| crystal | space group | system | theory | remark | result |
|---|---|---|---|---|---|
| BaPtCl6 | C2/c | interstitial Ba | r2SCAN+rVV10 with HSE06 band edges | further charges may be stable | spectral width of the emission at T = 300 K (h⁺ capture, initial q = +1) 0.50 eV |
| MgZnS₂ | P-4m2, tetragonal | point defect Li(Zn) | r2SCAN with HSE06 band edges | further charges may be stable | luminescence band width at 300 K for capture of an electron by the defect with charge 0 0.44 eV |
| Y₂ZnO₄ | C2/m, monoclinic | point defect Znᵢ | r2SCAN with HSE06 band edges | further charges may be stable | spectral width of the emission at T = 300 K (h⁺ capture, initial q = 0) 0.66 eV |
| Ca₂BiF | P2₁/c, monoclinic | point defect O(F) | r2SCAN+rVV10 with HSE06 band edges | further charges may be stable | luminescence band width at 300 K for capture of an electron by the defect with charge 0 0.41 eV |
| Ge | - | point defect Ni(Ge) | r2SCAN with HSE06 band edges | further charges may be stable | luminescence band width at 300 K for capture of an electron by the defect with charge 0 0.21 eV |
| SnNb2O6 | C2/c | Nb on Sn's site | r2SCAN with HSE06 band edges | further charges may be stable | luminescence band width at 300 K for capture of an electron by the defect with charge +3 0.52 eV |
| stannite Cu₂HgSiTe₄ | - | point defect P(Si) | r2SCAN+rVV10 with HSE06 band edges | - | spectral width of the emission at T = 300 K (h⁺ capture, initial q = 0) 0.19 eV |
| CuAuGa₂O₄ | P-6m2, hexagonal | point defect Cr(Cu) | r2SCAN with HSE06 band edges | - | spectral width of the emission at T = 300 K (h⁺ capture, initial q = 0) 0.31 eV |
| 6H-ZnS | - | point defect Cu(Zn), 2b site (1/3, 2/3, 0.83) | r2SCAN with HSE06 band edges | further charges may be stable | luminescence band width at 300 K for capture of an electron by the defect with charge 0 0.27 eV |
| monoclinic Y₂O₃ | C2/m, monoclinic | point defect Yᵢ | r2SCAN with HSE06 band edges | - | spectral width of the emission at T = 300 K (h⁺ capture, initial q = +2) 0.55 eV |
| In₇AlP₈ | F-43m, cubic | point defect Pᵢ | r2SCAN+rVV10 with HSE06 band edges | - | spectral width of the emission at T = 300 K (h⁺ capture, initial q = -1) 0.30 eV |
| La₃YO₆ | R-3, rhombohedral | point defect Mg(La) | r2SCAN with HSE06 band edges | - | luminescence band width at 300 K for capture of an electron by the defect with charge 0 0.71 eV |
| Nd(SO₄)(OH) | P2₁/c, monoclinic | point defect N(O), 4e site (0.2, 0.07, 0.95) | r2SCAN with HSE06 band edges | - | luminescence band width at 300 K for capture of an electron by the defect with charge 0 0.84 eV |
| RbSn₂(PO₄)₃ | R-3, rhombohedral | point defect Ni(Sn), Wyckoff position 6c at (0, 0, 0.15) | r2SCAN with HSE06 band edges | further charges may be stable | spectral width of the emission at T = 300 K (h⁺ capture, initial q = -2) 0.65 eV |
| ZnAlAsSe | R3m | F on Se's site | r2SCAN with HSE06 band edges | - | spectral width of the emission at T = 300 K (h⁺ capture, initial q = -1) 0.40 eV |
| normal spinel Mg₂TiO₄ | - | point defect F(O) | r2SCAN with HSE06 band edges | - | spectral width of the emission at T = 300 K (h⁺ capture, initial q = 0) 0.75 eV |